Compound, System, Method, Remark, Bader effective charge of zirconium in the ground state [e], "net Bader charge of the core-ionized zirconium atom, core-hole charge included [e]", Highest minus lowest initial-state Zr 3d5/2 core-level shift (CLS) among like atoms [eV]
bare monoclinic ZrO2(-111), "surface Zr atom (bonded to 6 O, and to Br of the adsorbate; 1.3 Å below the adsorbate-free surface's top heavy atom; one of 3 alike) beside reacted SiBr4 (split into Br3Si (on O and Zr) and Br (on Zr)), coverage 0.75 per nm²", r2SCAN on r2SCAN+rVV10 geometries, other products may be lower, 2.61, 2.62, 0.44